At the r²SCAN level, Cd4 S1 Se3 (P4̄3m) shows an energy relative to the composition-weighted average of CdSe and CdS in their F4̄3m forms of 4.026 meV/atom.